According to PBEsol, the (523) surface of Mo in Im-3m (unreconstructed, vicinal to (211)) (remark: not checked against measurements) has a work function of 4.2 eV. When Mo (bcc, Im-3m) is measured, the work function is 4.27 eV.
According to r²SCAN, carbon incorporated on the boron sublattice in cubic B1 N1 in F-43m (charge +1, atom: N with 1 C at 1.51 Å and 3 B at 1.60 Å, 1.5 Å from the defect) has a Bader charge of N (ground state) of -1.76 e and a change in the Bader charge of N (from the perfect crystal) of 0.43 e.
According to rev-vdW-DF2, an ordered monolayer of the phosphonic acid C11H25O3P (R-PO(OH)2 → RPO3H* + H*, R = undecyl, H* on a surface anion) on bare monoclinic ZrO2(-111) (2.25 molecules per nm², 1 per cell) (remark: not checked against measurements; protons moved, so the layer isn't quite the equation's product) has a reaction energy per molecule (from the uncoated surface and the gas, negative if favourable) of -4.09 eV and a reaction energy per area (from the uncoated surface and the gas, negative if favourable) of -9.2 eV/nm².
At the RPBE//rev-vdW-DF2 level, the reaction CH3C(C)CHC(CH3)CH2O* + O* → CH3C(C)CHC(CH3)CHO* + OH* on the Ru(10-11) surface (remark: not checked against measurements) shows a reaction energy (each species adsorbed separately) of -0.10 eV.
At the r²SCAN ΔSCF on r²SCAN+rVV10 geometries level, an F atom (in C5HF6O2; bonded to C; one of 6 alike) of reacted hexafluoroacetylacetone (enol) (split into C5HF6O2 (on Ti) and H (on O)) on clean anatase TiO2(101) (adsorbate coverage of 0.86 per nm²) (remark: not checked against measurements; other products may be lower) shows a core-level F 1s binding-energy shift (relative to F bonded to C in gaseous Hhfac, 1.35 Å from its heavy neighbour) of -1.01 eV, an initial-state part of the F 1s shift (relative to F bonded to C in gaseous Hhfac, 1.35 Å from its heavy neighbour) of -0.02 eV and a final-state (screening) part of the F 1s shift (relative to F bonded to C in gaseous Hhfac, 1.35 Å from its heavy neighbour) of -0.99 eV.
According to LDA on r²SCAN+rVV10 geometries, a free-standing α-Ga2O3(01-12) slab (corundum, R-3c) with 8 cation layers (indexed with a = 5.0 Å, b = 5.0 Å, c = 13.4 Å, coverage of 3 H2O per 27 Å² on each surface) (remark: not checked against measurements; some molecules are loosely bound and turn easily; sensitive to the arrangement of H) has a magnitude of the difference between its faces' vacuum levels of 0.01 eV.
According to LDA, tetragonal P42/nmc Hf0.5Zr0.5O2 with Gd substituting 6.25% of the cation sites and charge-compensating vacancies on 1.56% of the O sites (coherent with the (111) plane of the polar phase at -3% biaxial strain, in its own most stable orientation, one SQS supercell (Hf15Zr15Gd2O63)) (remark: not checked against measurements; the tetragonal cell is distorted, and is tetragonal only on average) has a mean optical permittivity of 5.27.
According to PBEsol, wurtzite AlN alloyed with Ca and Zr at 8.33% and 8.33% of the cation sites, respectively ((0001) growth plane, -1% biaxial strain, disorder represented by a single quasi-random Al40Ca4Zr4N48 supercell) (remark: not checked against measurements) has a lattice constant a of 3.181 Å and a lattice constant c of 5.090 Å.